{"formula": "Cr2Mn3Al", "sg": "No. 123", "xc": "HSE12", "density of states within about 0.4 eV of the Fermi level [states/eV per atom]": 0.206}
{"formula": "Ti4NiGaN2", "sg": "No. 187", "case": "substitutional Ge on the Ga site, 1 in 4", "xc": "GGA-PBEsol", "density of states within about 0.4 eV of the Fermi level [states/eV per atom]": 0.595}
{"formula": "Mg4YAu5", "sg": "P4/mmm", "xc": "r2SCAN+rVV10", "density of states within about 0.4 eV of the Fermi level [states/eV per atom]": 0.343}
{"formula": "AuGa2Se4", "sg": "No. 111", "case": "neutral Ga self-interstitial, 28-atom cell", "xc": "HSE", "density of states within about 0.4 eV of the Fermi level [states/eV per atom]": 0.206}
{"formula": "PdCu3Ga3", "sg": "P63/m", "xc": "rev-vdW-DF2", "density of states within about 0.4 eV of the Fermi level [states/eV per atom]": 0.277}
{"formula": "NbPt2", "sg": "No. 71", "case": "substitutional Ag on the Nb site, 1 in 9", "xc": "GGA-PBEsol", "density of states within about 0.4 eV of the Fermi level [states/eV per atom]": 0.606}
{"formula": "CaGe2P2", "sg": "No. 166", "xc": "rVV10", "density of states within about 0.4 eV of the Fermi level [states/eV per atom]": 0.107}
{"formula": "ScRu3Sn2", "sg": "No. 164", "xc": "BEEF-vdW", "density of states within about 0.4 eV of the Fermi level [states/eV per atom]": 0.491}
{"formula": "HfZr3VN5", "sg": "No. 107", "case": "neutral vacant N site (next to 4 V and 2 Zr), 50-atom cell", "xc": "r²SCAN", "remark": "not the ground state", "density of states within about 0.4 eV of the Fermi level [states/eV per atom]": 0.318, "spin polarisation near the Fermi level [%]": 1.43, "net spin moment of the cell [μB]": 9.547, "largest spin moment on one atom [μB]": 1.969}
{"formula": "Ta3Si2", "sg": "No. 127", "xc": "SCAN+rVV10", "density of states within about 0.4 eV of the Fermi level [states/eV per atom]": 0.492}
{"formula": "La6SiP2S3", "sg": "No. 12", "case": "neutral antisite Si on the P sublattice, 36-atom cell", "xc": "r²SCAN", "density of states within about 0.4 eV of the Fermi level [states/eV per atom]": 0.298}
{"formula": "MgHf12In3", "sg": "No. 123", "xc": "HSE", "density of states within about 0.4 eV of the Fermi level [states/eV per atom]": 0.685}
{"formula": "InGa3N2As2", "sg": "Cmm2", "case": "neutral Ga vacancy (site 2 of 2), 32-atom cell", "xc": "r2SCAN+SOC", "density of states within about 0.4 eV of the Fermi level [states/eV per atom]": 0.174}
{"formula": "B2 CoAl", "case": "substitutional Pb on the Co site, 1 in 16", "xc": "PBEsol+SOC", "density of states within about 0.4 eV of the Fermi level [states/eV per atom]": 0.547, "net spin moment of the cell [μB]": 3.65, "largest spin moment on one atom [μB]": 0.304, "largest orbital moment on one atom, in size [μB]": 0.016}
{"formula": "PdCu3N", "sg": "Pm-3m", "case": "Pt substituting for Pd, 1 in 8", "xc": "r²SCAN", "density of states within about 0.4 eV of the Fermi level [states/eV per atom]": 0.124}
{"formula": "VCo2Ga", "sg": "Fm-3m", "xc": "r²SCAN", "density of states within about 0.4 eV of the Fermi level [states/eV per atom]": 0.359, "spin polarisation near the Fermi level [%]": 76.46, "largest spin moment on one atom [μB]": 1.110}
{"formula": "Mg4Rh2Ag3", "sg": "No. 164", "xc": "HSE", "density of states within about 0.4 eV of the Fermi level [states/eV per atom]": 0.232}
{"formula": "ScMn4Al8", "sg": "No. 139", "xc": "TM", "density of states within about 0.4 eV of the Fermi level [states/eV per atom]": 0.621}
{"formula": "Pt5AlSn", "sg": "No. 123", "xc": "HSE12s", "density of states within about 0.4 eV of the Fermi level [states/eV per atom]": 0.349}
{"formula": "LaAuSi", "sg": "No. 63", "xc": "r2SCAN+D3(BJ)+SOC", "density of states within about 0.4 eV of the Fermi level [states/eV per atom]": 0.478}
{"formula": "Y4C5", "sg": "Pbam", "case": "La substituting for Y (5-fold site), 1 in 16", "xc": "GGA-PBEsol", "remark": "doubtful: the cells may differ in a second way, such as a distortion that only some of them made, so their differences needn't come from the stated change", "density of states within about 0.4 eV of the Fermi level [states/eV per atom]": 0.337}
{"formula": "In3S4", "sg": "No. 141", "case": "substitutional Zr on the In site (6-fold site), 1 in 12", "xc": "LDA", "density of states within about 0.4 eV of the Fermi level [states/eV per atom]": 0.386}
{"formula": "MgRh6SiAs3", "sg": "No. 187", "case": "substitutional Cd on the Mg site, 16.7% Cd", "xc": "GGA-PBEsol", "density of states within about 0.4 eV of the Fermi level [states/eV per atom]": 0.454}
{"formula": "Ba2Pt6GaGe", "sg": "No. 166", "xc": "r2SCAN+SOC", "density of states within about 0.4 eV of the Fermi level [states/eV per atom]": 0.379}
{"formula": "PdAuNiSn2", "sg": "No. 156", "case": "substitutional Sb on the Sn site (next to 3 Ni and 3 Pd), 1 in 12", "xc": "r2SCAN+SOC", "density of states within about 0.4 eV of the Fermi level [states/eV per atom]": 0.365}
{"formula": "Nb2GaC MAX phase", "sg": "P63/mmc", "xc": "EV93", "density of states within about 0.4 eV of the Fermi level [states/eV per atom]": 0.390}
{"formula": "rock-salt CrN", "sg": "No. 225", "case": "substitutional As on the Cr site, 1 in 16", "xc": "r²SCAN", "remark": "not the ground state", "density of states within about 0.4 eV of the Fermi level [states/eV per atom]": 0.176, "spin polarisation near the Fermi level [%]": 37.42, "net spin moment of the cell [μB]": 43.42, "largest spin moment on one atom [μB]": 2.610}
{"formula": "TiMo3Se7Te", "sg": "No. 1", "xc": "SOGGA11", "density of states within about 0.4 eV of the Fermi level [states/eV per atom]": 0.416}
{"formula": "LaAlPbGe", "sg": "No. 156", "xc": "r²SCAN", "density of states within about 0.4 eV of the Fermi level [states/eV per atom]": 0.456, "highest zone-centre vibration of the computed cell [cm⁻¹]": 290.4, "energy of mixing from LaAlGe2 and LaAlPb2 in the P-3m1 structure [meV/atom]": 53.94}
{"formula": "Hf3GeCN", "sg": "No. 164", "case": "substitutional As on the Ge site, 1 in 6", "xc": "GGA-PBEsol", "density of states within about 0.4 eV of the Fermi level [states/eV per atom]": 0.326}
{"formula": "CaMg4Ge3", "sg": "No. 123", "xc": "rev-vdW-DF2", "density of states within about 0.4 eV of the Fermi level [states/eV per atom]": 0.188}
{"formula": "Co2Pt", "sg": "Pnma", "case": "neutral Co-on-Pt antisite, 24-atom cell", "xc": "r²SCAN", "density of states within about 0.4 eV of the Fermi level [states/eV per atom]": 0.838, "spin polarisation near the Fermi level [%]": -70.46, "net spin moment of the cell [μB]": 35.6, "largest spin moment on one atom [μB]": 2.119}